compound & system & functional & remark & energetically favored charge state with E$_{F}$ at the VBM of germanium [e] & q(E$_{F}$ = E$_{C}$), Ge [e] \\
\hline
interstitial H near the interface of GeO2 on Ge(110) & 0.9 Å into the amorphous GeO2 from interface 2, bonded to 1 O at charge +1, bonded to 1 O at charge -1 & TASK & one site in one model; shallow levels aren't counted; includes a wider rearrangement of the stack; the H stays a proton, with its electrons on the stack's own atoms & 1 & -1 \\